| crystal | space group | functional | remark | result |
|---|---|---|---|---|
| LiTi2Ta6Nb10C15S6 | P31m | r2SCAN | - | particle flatness (Wulff model) 6.84; area-averaged γ of the equilibrium crystal shape (ECS) 0.63 J m-2; formation energy of a 5 nm nanoparticle -0.771 eV atom⁻¹ |
| trigonal SrSnGe | P3m1, No. 156 | r2SCAN+rVV10 | - | particle flatness (Wulff model) 1 |
| tetragonal KNaSr4Ti4Ta2N12 | P4/nmm, No. 129 | r2SCAN | - | particle flatness (Wulff model) 5.8; Wulff area ratio A_{hkl}/A_total for the dominant form 74 %; area-averaged γ of the equilibrium crystal shape (ECS) 0.47 J m-2; formation energy of a 5 nm nanoparticle -1.311 eV atom⁻¹ |
| rhombohedral CsSbTeSe | R3m, No. 160 | r2SCAN+rVV10 | with most of the surface rearranged | particle flatness (Wulff model) 1 |
| trigonal Pb2Al6SnSi6O24 | P3, No. 143 | r2SCAN | with most of the surface rearranged | particle flatness (Wulff model) 1 |
| trigonal Na2Mg2Zr8Cd3N4 | P3m1, No. 156 | r2SCAN | - | particle flatness (Wulff model) 3.11; Wulff area ratio A_{hkl}/A_total for the dominant form 63 %; area-averaged γ of the equilibrium crystal shape (ECS) 0.72 J m-2; formation energy of a 5 nm nanoparticle -0.709 eV atom⁻¹; particle sphericity from the Wulff construction 0.71 |
| monoclinic Ag2HgSnSe2S2 | C2, No. 5 | r2SCAN+rVV10 | - | particle flatness (Wulff model) 1.21; Wulff area ratio A_{hkl}/A_total for the dominant form 30 %; area-averaged γ of the equilibrium crystal shape (ECS) 0.41 J m-2 |
| rhombohedral HfMo2O8 | R-3, No. 148 | r2SCAN | with most of the surface rearranged | particle flatness (Wulff model) 1 |